{"formula": "Y6NiI10", "sg": "P-1", "xc": "an independent-particle absorption spectrum (r2SCAN+rVV10, shifted to HSE06's gap)", "birefringence at a wavelength of 589 nm": 0.333, "refractive index n (λ = 589 nm)": 2.15, "calculated energy of the absorption threshold above the fundamental gap [eV]": 0.13}
{"formula": "Th₂WTeO₁₀", "sg": "P1̄, No. 2", "xc": "DFT-r2SCAN", "electron effective mass [m0]": 1.34}